Calculated properties

Ta3Nb (space group Cmcm) by r2SCAN meta-GGA → V/N 18.1 Å³/atom
AgPS (space group Pnma, orthorhombic), ε_biax = -1.2% in the (001) plane by DFT (PBEsol) → V/N 19.8 Å³/atom
cesium sodium iodide CsNa₂I₃ (space group P-3m1, trigonal) by r2SCAN meta-GGA → V/N 40.8 Å³/atom
cesium rubidium tin bromide CsRbSn₂Br₆ (space group R32, rhombohedral) by DFT-LDA → V/N 35.3 Å³/atom
Ti3Mo3Ge2Si (space group P-62m) by TPSS → V/N 15.3 Å³/atom
cesium nickel fluoride Cs₂NiF₅ (space group P4/mmm, tetragonal), [001] axis strained uniaxially by -2.4% by HSE06 hybrid DFT → V/N 21.3 Å³/atom
intermetallic Ag₅Al (space group P4/mmm, tetragonal) by DFT-LDA → V/N 15.8 Å³/atom
CdS₄Sb₂ (space group C2/m, monoclinic) by PET-OMat-S+D3(BJ) (machine-learned potential) → V/N 23.5 Å³/atom